{"formula": "silanol-terminated SiO2(101) in the α-cristobalite structure, α_OH = 4.9 OH/nm² (single silanols only)", "case": "reaction O-H* + Co(EtCp)2 → O-Co(EtCp)* + EtCpH (first ligand exchange), surface supercell of 1.63 nm²", "xc": "r²SCAN+rVV10", "remark": "its electronic state is in doubt", "length of the newly formed Co-O bond in the product [angstrom]": 1.83}